Calculations on tetragonal MgO6Ta2 (space group P42/mnm) with the study of doping limits (r2SCAN, against HSE06's band edges) yield an n-type pinning energy below the CBM of 0.18 eV and a Fermi-level limit for hole doping, measured upward from the top of the valence band of 1.76 eV.
Calculations on rock-salt AsSn (space group Fm-3m) with r2SCAN yield a density of 6.77 g/cc, a crystal binding energy relative to isolated atoms of 3.11 eV/atom and an electronic DOS g(EF) of 0.307 per eV per atom.
With r2SCAN, we obtain for orthorhombic AlSc2Te (space group Cmcm) an atomic volume of 23.2 Å³ per atom.
Calculations on rhodonite (MnO3Si) with r2SCAN+U yield a lowest antisite pair formation energy of 1.22 eV.
Calculations on tetragonal AlGeNd (space group I41md) with r2SCAN yield a G of 57 GPa and a Young's modulus (Y) of 139 GPa.
Calculations on the (110) facet of cubic Al5O12Sc3 (space group Ia-3d) with the study of adsorption in HSE06+D4 (starting from r2SCAN's structures) yield an E_ads(F) from HSE06+D4 of -0.694 eV.
Calculations on tetragonal Ba4O10Zr3 (space group I4/mmm) with the study of doping limits (r2SCAN, against HSE06's band edges) yield an n-type pinning energy below the CBM of -0.39 eV and a Fermi-level limit for hole doping, measured upward from the top of the valence band of 0.99 eV.
With r2SCAN+rVV10, we obtain for TaWMo (space group Fmm2) an atomic volume of 16.3 Å³ per atom.
With r2SCAN, we obtain for the (101) facet of orthorhombic Al4CaO8Sr (space group Imm2) a γ_surf of 1.59 J/m2.
Calculations on the (001) facet of monoclinic As4Se8Si (space group C2) (against: water) with HSE06, as a correction to r2SCAN+rVV10 yield an ionisation potential at the HSE06 level of 5.76 eV and an electron affinity χ calculated with HSE06 of 4.11 eV.
With r2SCAN, we obtain for the (3-2-12) facet of rhombohedral AlNZr6 (space group R-3) an electron work function of 3.49 eV.
Calculations on monoclinic Cu3NiO6 (space group P2/m) with r2SCAN yield an atomic volume of 9.4 Å³ per atom.